First-principles data

- wurtzite AlN (P6_3mc), Ca_Al-H_i associate, charge -1, spin 1/2, about Cs symmetry, nucleus: Al with 4 N at 1.85 to 1.94 Å and 1 H at 2.00 Å, 2.0 Å from the atom with the most spin, mean of 2 alike: r2SCAN on HSE06 geometries (remark: this charge is never the stable one) ²⁷Al CQ 2.23 MHz, Voronoi atomic spin population ρ 0.001 electrons
- cubic Y2O3, Al_Y-Al_Y associate, charge +1, spin 1/2, on the Y site with 6 O at a mean 2.28 Å and the Y site with 6 O at a mean 2.28 Å, about C1 symmetry, nucleus: Al with 4 O at 1.82 to 1.88 Å, part of the defect, 3.02 Å from the atom with the most spin: DD-PBE0 on HSE06 geometries (remark: a lower, rearranged state exists) ²⁷Al CQ -5.23 MHz, Voronoi atomic spin population ρ -0.004 electrons
- θ-Al2O3 (C2/m), V_Al-H_i associate, charge +1, spin 3/2, on the Al site with 4 O at a mean 1.77 Å, about Cs symmetry, nucleus: Al with 6 O at 1.85 to 2.01 Å, 1.91 Å from the atom with the most spin, mean of 2 alike: DFT-HSE06 ²⁷Al CQ 3.43 MHz, η_EFG 0.45, Voronoi atomic spin population ρ -0.006 electrons, PAW-sphere s spin population of the atom -0.003 electrons, PAW-sphere p spin population of the atom -0.005 electrons, d contribution to the site's PAW-sphere spin magnetisation -0.001 electrons
- orthorhombic HfO2 (Pca2_1), Al_Hf-Ti_Hf associate, charge 0, spin 1/2, about C1 symmetry, nucleus: Al with 6 O at 1.88 to 2.03 Å, part of the defect, 1.88 Å from the atom with the most spin: DD-PBE0 on HSE06 geometries (remark: a lower, rearranged state exists; the electron may be partly the host's own) ²⁷Al CQ -5.50 MHz, Voronoi atomic spin population ρ -0.009 electrons
- A-type La2O3, Al_La-V_O associate, charge -1, spin 1/2, on the O site with 4 La at a mean 2.39 Å, about Cs symmetry, nucleus: Al with 3 O at 1.84 to 1.86 Å, part of the defect, 3.93 Å from the atom with the most spin: DD-PBE0 on HSE06 geometries ²⁷Al CQ 8.32 MHz, Voronoi atomic spin population ρ 0.003 electrons